1. NbC [Fm3̄m], ruthenium diffusing by the vacancy mechanism, substitutional on the C site, paired with V_C: RPBE on r2SCAN geometries (remark: the same calculation in r2SCAN missed its lab check; the ideal crystal is unstable in this method) Q at fixed vacancy concentration 2.17 eV
2. Zn-O cleavage step in wet etching of In, Ga, Zn or Sn oxide (e.g. IGZO or ITO) with aqueous HCl (cluster model Zn(OH)(H₂O)₂-OSn(OH)₃), extra explicit H2O: 3, etchant: 1 mol/L, preassociated, pathway: metal binds incoming ligand first: r2SCAN-D4/SMD//B3LYP-D4 (remark: this method missed its lab check; the metal has fewer neighbors than in many solids, so may react far more easily than its film; the metal may hold too few waters; ωB97M-V's barriers on metals are below measured ones; forms with a further bridge, which can be much lower, were left out) maximum Gibbs energy rise from the reactants or any minimum to a later transition state at 25 °C 21.9 kJ mol⁻¹, base-10 logarithm of the per-bond Eyring rate in s⁻¹ at 25 °C and a pre-associated etchant concentration of 1 mol L⁻¹ 9.0